DFT results

r2SCAN with half a core hole gives an O atom (of a hydroxyl; neighbours Ga at 1.90 Å (which has 4 O), In at 2.29 Å (5 O); H at 0.985 Å; 0.98 Å from the defect) at interstitial H (charge +1; as a hydroxyl; nearest metals Ga at 2.4 Å, Zn at 2.5 Å, In at 2.7 Å, Ga at 2.8 Å and In at 3.1 Å) in amorphous InGaZnO4 (1 eV broadening, energy scale calibrated to ZnO's measured peak) (remark: such values missed their lab check; a learned potential made the glass) an onset of the O K-edge absorption (where the cross-section reaches 0.25 Mb) of 533.35 eV, a centroid of the O K-edge absorption (over 528 to 548 eV) of 540.03 eV, a peak energy of the O K-edge absorption (1st of 2 peaks) of 536.7 eV and a peak energy of the O K-edge absorption (2nd of 2 peaks) of 539.5 eV.